DFT results

Task: estimate the HSE06-D3(BJ)//r²SCAN+rVV10 result for the etch step *Al + *OH + HF(g) + HF(g) → *Al-F + HF(g) + H2O(g) (HF turning OH into H2O, with a second HF as the proton's relay) on AlN(0001), with OH on three in four of the top Al atoms and H2O on the rest (1.00 nm² cell) (remark: one edge is a state of the slab's back; the polar slab has an unscreened field; the surface is metastable, as it has a lower form).
Answer: calculated electronic gap of the starting thin slab model, counting surface states 4.02 eV, slab valence band maximum (VBM) including surface states, relative to vacuum, before reaction -7.55 eV and pre-reaction lowest unoccupied energy level of the slab with respect to vacuum -3.53 eV

Task: estimate the rev-vdW-DF2 result for the dissociation of adsorbed Al(N(CH₃)₂)F₂ into adsorbed Al(N(CH₃)₂)F and F on Al/Ni-terminated NiAl(110) (remark: this method puts whole depositions too far uphill).
Answer: reaction energy relative to isolated adsorbed species, without coadsorbate interactions 0.78 eV

Task: estimate the HSE06 ΔSCF on r²SCAN+rVV10 geometries result for a surface O atom (bonded to 3 Hf, and to Si of the adsorbate; 1.0 Å below the adsorbate-free surface's top heavy atom) beside reacted SiCl4 (split into Cl3Si (on Hf and O) and Cl (on Hf)) on hydroxylated m-HfO₂(-111) slab with 2.3 singly coordinated and 2.3 bridge-bonded OH groups per nm² of surface (coverage 0.76 per nm²) (remark: its lab check passed, but had no case like this; other products may be lower).
Answer: O 1s XPS binding energy referred to the vacuum level of the surface before adsorption and calibrated to a single measured peak 536.20 eV and ΔE_B(O 1s) relative to the substrate line 1.01 eV

Q: What does r²SCAN give for H in an interstitial position (Hᵢ) in LiNbO3-type LiTaO₃?
A: The H–Ta nearest-neighbour bond length for charge -1 is 1.70 Å.

Task: estimate the PBEsol on HSE06 geometries result for a vacant Ga site (Va_Ga) in hexagonal GaN (charge -1, spin 1, about Cs symmetry, nucleus: Ga with 4 N at 1.86 to 1.99 Å, 3.32 Å from the atom with the most spin, mean of 2 alike).
Answer: ⁶⁹Ga quadrupolar coupling constant C_Q -25.3 MHz and net spin within the atom's Voronoi cell 0.000 electrons

Q: What does rev-vdW-DF2//r²SCAN+rVV10 give for the reaction [C2H3O2]* + Hf(NO3)4 → NO3* + [C2H3O2]Hf(NO3)3 at a full inhibitor layer of acetic acid (bound by AcOH + NH2* → C2H3O2* + NH3; 4.3 per nm²) on a-Si₃N₄ with 4.3 NH₂/nm² and 4.3 NH/nm² (1.16 nm² cell) (remark: not checked against measurements; from a constrained structure, not a true saddle; its edge-sharing tetrahedra may be unusually reactive; one patch of a glass that a learned potential made; the slab has a lower form)?
A: The transition-state energy relative to the separated reactants is 1.60 eV and the energy barrier with respect to the adsorbed state is 2.70 eV.

Task: estimate the r²SCAN result for an O atom (bonded to 2 In and 1 Ga; 3.27 Å from the defect) at an O vacancy holding one H (charge +1; as H on metal; the missing O was bonded to 2 In and 1 Zn; nearest metals In at 2.0 Å, In at 2.2 Å, Zn at 2.6 Å, Ga at 3.4 Å and Ga at 3.6 Å) in amorphous InGaZnO4 (remark: such values missed their lab check; a learned potential made the glass; includes a lasting rearrangement of the glass).
Answer: ¹⁷O C_Q 4.21 MHz and η_Q 0.50

Q: What does LAK on r²SCAN geometries give for an H atom (neighbours Zn at 1.66 Å (which has 3 O), In at 1.94 Å (4 O); nearest O at 2.48 and 2.60 Å) at an O vacancy holding one H (charge -1; as H on metal; the missing O was bonded to 1 In and 3 Zn; nearest metals Zn at 1.9 Å, Zn at 2.0 Å, Zn at 2.1 Å, In at 2.1 Å and Zn at 3.0 Å) in a-InZnO (In:Zn = 1:3) (remark: such values missed their lab check, which had only other elements; a learned potential made the glass; it may ionize in a larger cell; metals trap two of the electrons, and in HSE06 such forms are almost never as stable as charge +1)?
A: The nuclear quadrupole coupling constant C_Q of ²H is 0.060 MHz and the η_Q is 0.27.

Task: estimate the HSE06-D3(BJ)//r²SCAN+rVV10 result for the etch step (*NH)(*O)SiF2 + HF(g) + H2O(g) → (*O)SiF3···*NH2 + H2O(g) (HF adding across the Si-N back bond, with H2O as the proton's relay; once the site has reacted with 1 HF) on a-Si₂N₂O (1.7 NH₂ nm⁻², 3.4 OH nm⁻², 3.4 NH nm⁻²) (at the Si that starts bonded to F at 1.58, F at 1.60, O at 1.62 and N at 1.68 Å, 1.18 nm² cell) (remark: one patch of a glass that a learned potential made; one site of one small amorphous model; the surface is metastable, as it has a lower form).
Answer: calculated electronic gap of the starting thin slab model, counting surface states 5.14 eV, slab valence band maximum (VBM) including surface states, relative to vacuum, before reaction -6.16 eV, pre-reaction lowest unoccupied energy level of the slab with respect to vacuum -1.03 eV and calculated energy gap E_g of the thin slab with its surface states at the transition state 5.14 eV

Q: What does r²SCAN+rVV10 with HSE06 band edges give for a substitutional In impurity at the Sn site (In_Sn) in alpha-SnO (remark: this method missed its lab check)?
A: The most positive stable charge is 0.00 e and the q_min (lowest stable charge state) is -1 e.

Q: What does HSE06 give for an interstitial H2O (molecular or as 2 OH) in a-In-Ga-Zn-O with In:Ga:Zn = 1:3:6 (at a site beside a void where it rests at charge 0 as two hydroxyls, with O bonded to Zn at 2.01 Å, Zn at 2.22 Å, In at 2.28 Å, and O bonded to Ga at 2.06 Å, In at 2.17 Å, In at 2.20 Å) (remark: a learned potential made the glass; not checked against measurements, and a related check on crystals missed; one site in one model)?
A: The energy difference ΔE (two hydroxyls minus intact molecule) is -0.58 eV.

Task: estimate the ωB97M-V/SMD//B3LYP-D4 with 12 explicit outer waters result for the complexation equilibrium [Ag(H₂O)₄]⁺ + C₂H₄NO₂⁻ ⇄ [Ag(C₂H₄NO₂)(H₂O)₂] + 2 H₂O in water (ligand, in any protonation state: glycinate) (remark: this method missed its lab check; the method's mean absolute error on like measurements is 1.8 log units).
Answer: log10 K_assoc at T = 25 °C 1.6 and standard molar Gibbs energy of reaction at 25 °C -9.2 kJ/mol

Q: What does r²SCAN give for nitrogen substituting for oxygen in amorphous indium gallium zinc oxide (In:Ga:Zn = 3:1:1) (charge +1, as N bonded to an O, with O bonded to Zn at 1.98 Å, Ga at 2.06 Å, Zn at 2.28 Å, and N bonded to In at 2.12 Å, In at 2.19 Å, In at 2.26 Å) (remark: a learned potential made the glass)?
A: The O–N bond distance is 1.549 Å, the largest harmonic vibrational wavenumber with only the defect atoms free to move is 720 cm-1, the net Bader charge of that oxygen atom is -0.92 e and the net Bader charge of that nitrogen atom is -0.87 e.

Q: What does r²SCAN+rVV10 give for the reaction Ge-H* + SiMe3(NMe2) → Ge-SiMe3* + HNMe2 (ligand exchange on a hydrogen-ended surface) on Ge(111) terminated by one H atom per outermost Ge atom (1.25 nm² cell) (remark: not checked against measurements)?
A: The adsorption energy before reaction, E(adsorbed) − E(separated) is -0.40 eV, the overall reaction energy, from separated reactants to separated products is -0.03 eV, the energy of the adsorbed products relative to the separated reactants, before desorption is -0.36 eV and the desorption energy of the gaseous product is 0.33 eV.

Q: What does rev-vdW-DF2 give for the surface reaction Mo(CH₂CHCH₂)* + H* = Mo* + CH₃CHCH₂* on the (321) facet of Mo (remark: this method puts whole depositions too far uphill)?
A: The reaction energy relative to isolated adsorbed species, without coadsorbate interactions is 0.78 eV.

Task: estimate the PBE0-D3(BJ)//ωB97X-D3(BJ) result for gaseous Ru(allyl)I (name: (allyl)iodoruthenium) (remark: not checked against measurements).
Answer: vertical ionization energy 7.87 eV and adiabatic electron affinity EA_ad 1.80 eV

Q: What does PBE0-D3(BJ)//ωB97X-D3(BJ) give for gaseous Ni(O)H (name: hydridooxonickel) (remark: not checked against measurements)?
A: The vertical detachment energy (VDE) of the anion is 2.68 eV.

Task: estimate the HSE06 on r²SCAN+rVV10 geometries result for an unsupported (100) thin film of fluorite-structured CeO₂ (Fm-3m) with 6 cation layers (with 3 H2O taken up on each face per 29 Å² cell) (remark: the same calculation in r2SCAN+rVV10 missed its lab check).
Answer: E_surf (mean of both faces, relative to the crystal and free H2O at 0 K) -0.18 J m⁻² and ΔE per adsorbed H₂O with respect to the clean film (negative when adsorption is favored) -1.047 eV

Q: What does PBEsol ΔSCF on r²SCAN+rVV10 geometries give for a Co atom (in C5H5Co; bonded to 5 C, and to 3 Ru of the surface) of the adsorbed product of the step Co(C5H5)(CO)* → Co(C5H5)* + CO* (earlier: CoCp(CO)2 dissociates at its bond to CO) on uncovered (0001) face of ruthenium (coverage 0.99 per nm²) (remark: its lab check passed, but had no case like this; not fully relaxed in its magnetic state; may be in another magnetic state; its calibration, in a metal, may not carry over; the product may have lower forms; less sure for a transition metal in a compound)?
A: The Co 2p3/2 core-level binding energy (CLBE, Fermi-level reference, aligned to one measured peak) is 778.51 eV.

Task: estimate the optB88-vdW//rev-vdW-DF2 result for orthorhombic Nb₅B₆ (No. 65) (remark: not checked against measurements).
Answer: harmonic-level free energy change on formation from the elements at 200 °C -0.732 eV atom⁻¹, harmonic-level free energy change on formation from the elements at 300 °C -0.728 eV atom⁻¹ and harmonic-level free energy change on formation from the elements at 400 °C -0.724 eV atom⁻¹

Q: What does HSE06 on r²SCAN geometries (VASP) give for Y substituting for Ga at an extrinsic stacking fault (ESF) on (111) in cubic GaAs (No. 216) (charge 0, relative to its site in the bulk) (remark: not checked against measurements)?
A: The segregation energy E_seg (negative if favorable) in locally cubic stacking, 1.2 Å from the fault center on the anion-face side is -0.115 eV and the site energy at 2.0 Å from the fault center toward the cation face (hexagonal stacking) is -0.071 eV.

Q: What does binary-encounter-Bethe (BEB) theory on Hartree-Fock orbitals with an ωB97M-V threshold give for gaseous FeS2 (name: iron disulfide) (remark: not checked against measurements; its ionization threshold is unsure; Hartree-Fock's electronic state may differ from DFT's; a ground state's spin is unsure; spin-contaminated)?
A: The total cross section for ionization by electron impact at 10 eV is 0.0975 Å², the total cross section for ionization by electron impact at 12 eV is 0.808 Å², the total cross section for ionization by electron impact at 15 eV is 2.62 Å², the total cross section for ionization by electron impact at 20 eV is 5.11 Å², the total cross section for ionization by electron impact at 30 eV is 8.09 Å² and the total cross section for ionization by electron impact at 50 eV is 10.1 Å².

Q: What does DLPNO-CCSD(T)/CBS//B3LYP-D4 plus ωB97M-V/SMD solvation give for the reaction of [BF₃(OH)]⁻ with H₂O in water to give [BF₂(OH)₂]⁻ and HF (undissociated molecules at 1 mol/L in pure water, no explicit solvent) (remark: ωB97M-V favors borates' fluorination far too much, to judge by measurements; the continuum hydrates HF too weakly)?
A: The change in Gibbs energy on reaction at 25 °C is 51.4 kJ/mol.

Task: estimate the r²SCAN + a Boltzmann size-effect model result for hexagonal Pd₂Si (No. 189) ((0001) top surface, current along [11-20], single crystal with fully diffuse surfaces) (remark: not checked against measurements; its bulk resistivity comes from a calculation that missed its lab check; the phonons aren't converged).
Answer: thin-film resistivity at 295 K and 5 nm thickness 53.4 μΩ cm, thin-film resistivity at 295 K and 10 nm thickness 38.9 μΩ cm and thin-film resistivity at 295 K and 20 nm thickness 31.4 μΩ cm